DFT results

At the DFT (PBEsol) level, Nb2MoRu in Fm-3m shows a DOS near E_F (about ±0.4 eV) of 0.533 states/eV per atom.

At the r²SCAN+rVV10 level, a neutral S-on-Mo antisite (site 1 of 2) in Ta2Mo2S3Se5 in P3m1 (36-atom cell) shows a DOS near E_F (about ±0.4 eV) of 0.459 states/eV per atom.

According to HSE06 hybrid DFT, a Br-on-Te substitution (Br(Te)) in Sc2AsTe in No. 166 (1 in 7) has a DOS near E_F (about ±0.4 eV) of 0.376 states/eV per atom.

According to HSE12, a neutral La monovacancy (V(La)) in LaIrIn4 in No. 51 (24-atom cell) (remark: doubtful: the average over energy may be far from the value at the Fermi level itself, and can even change the other way) has a DOS near E_F (about ±0.4 eV) of 0.234 states/eV per atom.

According to rev-vdW-DF2, TaW3S7Se in Pm has a DOS near E_F (about ±0.4 eV) of 0.274 states/eV per atom.

At the optPBE-vdW level, a Bi-for-Ir substitution in cubic Ir3 Nb1 in Pm-3m (1-in-24 replacement) shows a DOS near E_F (about ±0.4 eV) of 0.471 states/eV per atom.

At the HSE06 hybrid DFT level, a Fe-on-Mn substitution (Fe(Mn)) in YMn2Si2 in No. 139 (1 in 10) shows a DOS near E_F (about ±0.4 eV) of 0.264 states/eV per atom, a spin polarization ratio near the Fermi energy of -27.91 %, a net magnetic moment of the simulation cell (spin only) of 37.62 μB and a highest spin moment of any atom of 4.075 μB.

At the r2SCAN meta-GGA level, PtAg15 in P-6m2 shows a DOS near E_F (about ±0.4 eV) of 0.284 states/eV per atom.

According to SOGGA11, a Pb-on-Ge substitution (Pb(Ge)) in MnGaGe in No. 129 (12.5% Pb) has a DOS near E_F (about ±0.4 eV) of 0.675 states/eV per atom, a spin polarization ratio near the Fermi energy of -9.85 %, a net magnetic moment of the simulation cell (spin only) of 17.68 μB and a highest spin moment of any atom of 2.347 μB.

According to AM05, FeCo4 in No. 187 has a DOS near E_F (about ±0.4 eV) of 1.349 states/eV per atom, a spin polarization ratio near the Fermi energy of -13.58 % and a highest spin moment of any atom of 1.754 μB.

According to DFT (PBEsol), a Sb-on-Au substitution (Sb(Au)) in A15 V3Au (25% Sb) has a DOS near E_F (about ±0.4 eV) of 1.234 states/eV per atom.

At the HSE06 hybrid DFT level, Nb2Zn3Ga in No. 166 shows a DOS near E_F (about ±0.4 eV) of 0.330 states/eV per atom.